r²SCAN+U run on SrMn3(BO3)4 (C2) finished: formation energy relative to the convex hull = 62 meV/atom, ρ = 4.04 g/cm^3